compound; symmetry; case; method; remark; result
Pt3Ni5Si4; P3m1; -; SevenNet-0 (machine-learned potential); -; ΔEf -0.55 eV atom⁻¹
WMoS2Se2; Pm; two-dimensional structure, 2 ML; r²SCAN+D3(BJ); doubtful; E_vac − E_CBM 5.05 eV
Ga3AlO6; R3; -; MACE-MPA-0 (machine-learned potential); -; incompressibility 211 GPa
BiSbSeTe2; R3m; two-dimensional structure, 1L; PBE+D3(BJ); -; cleaving energy 0.47 J m⁻²
NaZnAs; P4/nmm; neutral arsenic-site vacancy, simulation box of 24 atoms; DFT (PBEsol); doubtful; "total spin moment ms of the cell 0.094 μ_B; largest single-site spin moment (m_max) 0.005 μ_B"
Sc2Ge2Te5; P-3m1; Sb substituting for Te (next to 6 Ge), 1 in 20; r²SCAN+rVV10; -; "calculated max. energy gap near EF 0.574 eV; calculated electronic gap between occupied and empty levels 0.000 eV"
PtS(101); P42/mmc; 9.0 Å thick film; HSE06 hybrid DFT; -; IP 6.11 eV
Ge3N4; I-43d; Sn substituting for Ge, 1 in 12; HSEsol; -; "calculated max. energy gap near EF 2.635 eV; calculated electronic gap between occupied and empty levels 2.635 eV"
SrHg; Pm-3m; gallium substitutional on mercury, substituted fraction x = 1/16; DFT (PBE); -; substitutional energy 0.32 eV
Sb4Se3Te3; -; two-dimensional structure; r2SCAN meta-GGA; -; E_vac − E_CBM 4.76 eV
RuIrW2O10; Cm; -; r2SCAN meta-GGA; -; electronic density of states near the Fermi level (within about 0.4 eV) 0.223 states/eV per atom
Na2MnCl4(010); Pbam; 17.6 Å thick film; revPBE; -; E_vac − E_CBM 2.97 eV